Compound & System & Method & Remark & Result \\
\hline
a Si dangling bond (backed by three C) with added H near the interface of nitrided SiO2 on the polar faces of 4H-SiC & 0.7 Å into the 4H-SiC from interface 1, the Si face, (0001), of 4H-SiC against nitrided SiO2 & HISS & one site in one model; a lower structure may be missing; the same calculation in HSE06 missed its lab check & passivation energy E$_{pass}$ vs. H$_2$ molecules at E$_F$ = E$_v$ + E$_g$/2 of 4H-SiC (exothermic if negative) -1.67 eV \\
a Ga vacancy with added H near the interface of amorphous SiO2 on amorphous InGaZnO4 (model 2) & 2.4 Å into the amorphous InGaZnO4 from interface 1 & r2SCAN meta-GGA & one site in one model; includes a wider rearrangement of the stack; the defect moves or rebonds away from this site; not checked against measurements & ΔE$_{pass}$ relative to H$_2$ molecules, E$_F$ at mid-gap of a-InGaZnO$_4$ (negative = exothermic) -1.95 eV \\